{"formula": "LiY2C", "sg": "P-3m1", "xc": "r2SCAN meta-GGA", "density [g/cm^3]": 3.53, "cohesive energy Ec [eV atom⁻¹]": 4.63, "D(EF) [per eV per atom]": 0.38}
{"formula": "CuSr₂Si₃", "sg": "P6/mmm, no. 191", "xc": "r2SCAN meta-GGA", "density [g/cm^3]": 3.96, "cohesive energy Ec [eV atom⁻¹]": 4.12, "D(EF) [per eV per atom]": 0.26}
{"formula": "Ni₃O₄H", "sg": "C2/m, no. 12", "xc": "r2SCAN+U", "magnetization M [Bohr magnetons per atom]": 0.12}
{"formula": "D022 Ni₃Ta", "xc": "r2SCAN meta-GGA", "density [g/cm^3]": 12.35, "cohesive energy Ec [eV atom⁻¹]": 5.82, "D(EF) [per eV per atom]": 0.36}
{"formula": "LiCsF₂", "sg": "Fd-3m, no. 227", "xc": "HSE06 hybrid DFT", "calculated band gap [eV]": 7.97}
{"formula": "ScOCl", "sg": "Pmmn, no. 59", "xc": "r2SCAN+rVV10", "calculated offset of the lowest direct gap above the band gap Eg in a free-standing single layer [eV]": 0.02, "single-layer E_vac − E_VBM (E_vac − EF for a metal) [eV]": 8.71, "work function difference ΔΦ between the two faces of a free-standing layer [eV]": 0.00, "calculated bandgap difference ΔEg (isolated layer minus bulk crystal) [eV]": 0.05, "total magnetic moment per area of an isolated single layer [μB per nm²]": 0}
{"formula": "Bi₂SrBa₃O₉", "sg": "P-3m1, no. 164", "xc": "r2SCAN meta-GGA", "mean atomic volume [Å3/atom]": 16.6}
{"formula": "ReCl3", "sg": "R32", "xc": "r2SCAN+rVV10", "magnetization M [Bohr magnetons per atom]": 0.00}